At the DFT-r2SCAN level, YRuRhP2 (space group I-4m2) shows a K0 of 182 GPa.